First-principles data

Compound & System & Method & Remark & Result \\
\hline
amorphous In-Ga-O with In:Ga = 3:1 & O atom (bonded to 4 In; 3.37 Å from the defect) at interstitial H (charge -1; as a hydroxyl; nearest metals Ga at 2.4 Å, In at 2.6 Å, In at 2.7 Å, In at 2.8 Å and In at 2.9 Å) & HSE06 on r2SCAN geometries & such values missed their lab check; a learned potential made the glass; metals trap two of the electrons, and in HSE06 such forms are almost never as stable as charge +1; includes a lasting rearrangement of the glass & oxygen-17 quadrupolar coupling C_Q -2.39 MHz \\
(0001) surface of β-Si$_{3}$N$_{4}$ terminated by OH (6.0 nm⁻²) and NH (6.0 nm⁻²) & etch step (*N)2(*NH)Si(OH) + HF(g) + H2O(g) → (*N)2(*NH)SiF + H2O(g) + H2O(g) (HF replacing OH, with H2O as the proton's relay), in-plane cell area of 1.50 nm² & r2SCAN+rVV10 & not checked against measurements; the surface is metastable, as it has a lower form & E(slab with both reactants co-adsorbed) − E(slab) − ΣE(isolated molecules) -1.31 eV; reaction energy from separated reactants to separated products -0.32 eV \\
gaseous GeCl3(NEtMe) & name: trichloro(ethylmethylamino)germane & binary-encounter-Bethe (BEB) theory on G0W0 levels//ωB97X-D3(BJ) & not checked against measurements & k$_{iz}$ (Maxwellian, T$_{e}$ = 2 eV) 4.3e-16 m³/s; k$_{iz}$ (Maxwellian, T$_{e}$ = 3 eV) 4.1e-15 m³/s; k$_{iz}$ (Maxwellian, T$_{e}$ = 5 eV) 2.9e-14 m³/s; k$_{iz}$ (Maxwellian, T$_{e}$ = 10 eV) 1.6e-13 m³/s \\
Si(001)-2×1 with all other surface sites capped by H & band of the bend of GeH bonded to Ge and two Si (2 modes per cell) at the reacting site after the step SiH4(g) → SiH3* + H* (at the two atoms of one dimer (bare Ge and bare Ge)), simulation cell of 2.4 nm² & rev-vdW-DF2 & not checked against measurements; the product may have lower forms & infrared intensity I$_{⊥}$ (per cell, field perpendicular to the surface plane) 0.5 km/mol \\
Al$_{2}$SiO$_{5}$ with an amorphous structure & reaction Si-O + H2 → Si-H + H-O of one molecule with one Si-O bond, at one Si–O bond, 1.57 Å long, picked to give a low transition state, the attacked Si bound to 4 O and the leaving O bound to 1 Si and 1 Al at 121° to the bond, with the molecule beside it prior to reaction & r2SCAN+rVV10 & a learned potential made the glass & net charge on the attacked Si by Bader partitioning 3.24 e; q$_{Bader}$(leaving O) -1.62 e; net atomic charge of the molecule's attacking H from Bader analysis 0.00 e; AIM charge on the hydrogen atom being transferred -0.02 e \\
zb-AlN:Li,Hf with Li on 8.33% and Hf on 16.7% of cation sites & fully relaxed, single Al$_{36}$Hf$_{8}$Li$_{4}$N$_{48}$ SQS & r2SCAN+rVV10 & - & average Bader charge of Al 2.49 e; average Bader charge of Li 0.87 e; average Bader charge of Hf 2.29 e; average Bader charge of N -2.32 e \\
*Ru(CO)$_{4}$ → *Ru(CO)$_{3}$ + *CO on Ru(0001) (CO precoverage 3.9 nm⁻²) & A = 1.02 nm² & rev-vdW-DF2 & this method missed its lab check on clean surfaces' barriers; the barrier may be far too high, as the top wasn't joined to the reactant; no saddle, as the path falls straight to the products & E$_{max}$ of the proposed path vs. gas-phase reactant -3.75 eV \\
reaction TiCp(NH)Cl3* → Ti(HCl)CpNCl2* on N/Ti-terminated TiN(100) & - & RPBE//rev-vdW-DF2 & this method puts whole depositions too far uphill & reaction energy for separately adsorbed reactants and products 2.28 eV \\
adsorbed CH$_{2}$CHNH$_{2}$ on Co/Si-terminated CoSi$_{2}$(110) & - & rev-vdW-DF2 & - & shortest C–Si bond length between adsorbate and surface 1.93 angstrom; shortest N–Co bond length between adsorbate and surface 2.08 angstrom; d_C–H of the adsorbed species 1.10 angstrom; length of the C–C bond in the adsorbed state 1.53 angstrom; d_C–N of the adsorbed species 1.51 angstrom; longest N–H bond in the adsorbed species 1.03 angstrom \\
zinc-blende SiC (3C, F-43m) with 3.12% O substitution on the C sublattice (1.5×10²¹ dopants/cm³) & ordered neutral dopants, r2SCAN lattice parameters of the pristine host, site symmetry 3m, spin-orbit coupling neglected & LAK on r2SCAN geometries & not checked against measurements; another form is close in energy, and other methods may prefer it & impurity scattering potential for electrons (rms matrix element times cell volume) at q = 1.44 Å⁻¹ and 0.00 eV from the conduction band edge 160 eV Å³ \\
AlCl3* on Al/Ni-terminated NiAl(110) precovered with 3.2 PF3/nm² & A = 0.94 nm² & r2SCAN+rVV10//rev-vdW-DF2 & the same calculation in rev-vdW-DF2 missed its lab check on clean surfaces & adsorption energy (negative values indicate binding) -1.64 eV; adsorption energy relative to that on the clean surface (positive = destabilized) 0.19 eV \\
gas-phase dissociative electron attachment e⁻ + NbF4(OtBu) → NbF3(OtBu)⁻ + F & - & PBE0-D3(BJ)//ωB97X-D3(BJ) & not checked against measurements & thermodynamic threshold energy at 0 K 4.33 eV \\
gaseous Ta(NtBu)(NEtMe)3 & name: (tert-butylimido)tris(ethylmethylamido)tantalum (TBTEMT) & binary-encounter-Bethe (BEB) theory on G0W0 levels//ωB97X-D3(BJ) & not checked against measurements & peak electron-impact TICS 55.8 Å²; electron energy at the ionization cross section maximum 72 eV \\
reaction Rh(acac)(cod)* → Rh(CH3C(O)CHC(CH2)O)(cod)* + H* on Rh(211) & acac: acetylacetonate, cod: 1,5-cyclooctadiene & r2SCAN+rVV10//rev-vdW-DF2 & the same calculation in rev-vdW-DF2 missed its lab check; the slab's lower magnetic state isn't used & activation energy from the adsorbed reactant 0.38 eV; apparent activation energy relative to the gas-phase reactant -3.87 eV \\
amorphous In-Zn oxide (In:Zn = 5:1) & O atom (bonded to 3 In and 1 Zn; 2.72 Å from the defect) at an O vacancy holding two H (charge 0; as two H on metals; the missing O was bonded to 2 In and 1 Zn; nearest metals Zn at 2.0 Å, In at 2.2 Å, In at 2.5 Å, Zn at 2.7 Å and In at 3.5 Å) & HSE06 on r2SCAN geometries & such values missed their lab check; a learned potential made the glass; includes a lasting rearrangement of the glass & oxygen-17 quadrupolar coupling C_Q 2.17 MHz \\
pristine rutile SnO$_{2}$(110) & etch step SF4(g) → F (on 1 Sn) + SF3 (on 1 O) (SF4 breaking its S-F bond), in-plane cell area of 1.29 nm² & RPBE//r2SCAN+rVV10 & not checked against measurements; sensitive to the slab's thickness & reaction energy ΔE$_{r}$ (product relative to isolated reactants) -0.91 eV \\
wurtzite gallium nitride & $\mathrm{Mn_{Ga}}$-$\mathrm{As_{N}}$ associate, charge +1, spin 3/2, about Cs symmetry, nucleus: As with 1 Mn at 2.28 Å and 3 Ga at 2.30 to 2.31 Å, part of the defect, 2.28 Å from the atom with the most spin & HSE06 & the isotropic part lacks core polarization; in a test radical the isotropic part was over 25% off the all-electron value & arsenic-75 hyperfine tensor eigenvalue with the smallest absolute value -4.90 MHz; ⁷⁵As principal hyperfine coupling constant of intermediate magnitude -11.9 MHz; ⁷⁵As A-tensor principal value A$_{3}$ (ordered by increasing magnitude) -90.5 MHz \\
bilayer of H-WSTe (S-W-Te from the bottom) in AbA BaB stacking & stacking listed bottom to top, anions in uppercase & r2SCAN+rVV10 & not checked against measurements; rough, as the gap is nearly or fully closed & ΔV (top vacuum − bottom vacuum) 2724.5 mV; areal density of electrons transferred from the bottom to the top layer 5.80 ×10¹² cm⁻² \\
clean Ge(001)-2×1 & band of the symmetric As-H stretch of AsH2 bonded to Ge (one mode per cell) at the reacting site after the step AsH3(g) → AsH2* + H* (at the two atoms of one dimer (bare Ge and bare Ge)), 2.6 nm² cell & PBEsol & not checked against measurements; the product may have lower forms & infrared intensity I$_{⊥}$ (per cell, field perpendicular to the surface plane) 0.0 km/mol \\
oxidative addition Ir(CH$_{2}$CHCH$_{2}$)(CO)$_{2}$(g) + HI(g) → IrH(CH$_{2}$CHCH$_{2}$)I(CO)$_{2}$(g) & - & transition-state theory with Eckart tunneling on CCSD(T)//ωB97X-D3(BJ) & the same calculation in ωB97M-V missed its lab check on rates; overstated, as the saddle lies below the reactants; may be far slower at low pressure; its basis overbinds saddles with such heavy atoms, so the barrier is probably too low & base-10 logarithm of the limiting high-pressure rate constant k$_{∞}$ in cm³ molecule⁻¹ s⁻¹ at 100 °C -10.9; base-10 logarithm of the limiting high-pressure rate constant k$_{∞}$ in cm³ molecule⁻¹ s⁻¹ at 200 °C -11.5; base-10 logarithm of the limiting high-pressure rate constant k$_{∞}$ in cm³ molecule⁻¹ s⁻¹ at 300 °C -11.9; base-10 logarithm of the limiting high-pressure rate constant k$_{∞}$ in cm³ molecule⁻¹ s⁻¹ at 400 °C -12.1 \\
MoO$_{2}$Br$_{2}$(a) → MoO$_{2}$Br(a) + Br(a) on Si-terminated Mo$_{3}$Si(110) predosed to a coverage of 5.9 I atoms/nm² & A = 1.35 nm² & optB88-vdW//rev-vdW-DF2 & the same calculation in rev-vdW-DF2 missed its lab check on clean surfaces' barriers; the barrier may be far too high, as the path may not begin at the reactant's lowest pose; the layer rearranges into a higher form than its reference, and a lower one may exist; only an estimate, as no saddle converged & apparent activation energy relative to the gas-phase reactant -0.28 eV; change in transition-state energy from the clean surface, with both energies relative to the gas 2.59 eV \\
initial intermediate in aqueous-phase Si–O bond breaking by H$_{3}$PO$_{4}$ in the SiF$_{3}$–OSiH$_{3}$ cluster model of SiO$_{2}$ & 2 further explicit waters, etchant at 1 mol/L, associative path; at this point: adduct & ωB97M-V/SMD//B3LYP-D4 & - & Si-O Wiberg bond order (bond to the leaving group) 0.70; partial charge on the central Si from IAO population analysis 2.02 e; net atomic charge of the leaving O from IAO population analysis -1.03 e \\
gaseous MnCp(CO)2(NCMe) & name: (acetonitrile)dicarbonyl(cyclopentadienyl)manganese & B2GP-PLYP-D3(BJ)//ωB97X-D3(BJ) & not checked against measurements; the double hybrid and the other functionals disagree & adiabatic IP 7.10 eV \\
α-cristobalite SiO2(101) with 4.9 single silanols per nm² & band of the Si-O stretch of OH bonded to Si (mixed with the motion of the slab's own bonds; the higher in wavenumber of 2 such; 3 modes per cell) at the reacting site before the step O-Hf(C5H5)2Cl* + H2O → O-Hf(C5H5)2(OH)* + HCl (earlier: HfCp2Cl2 binds at O-H and loses Cl as HCl), 1.6 nm² cell & PBEsol & not checked against measurements & infrared intensity I$_{⊥}$ (per cell, field perpendicular to the surface plane) 90 km/mol \\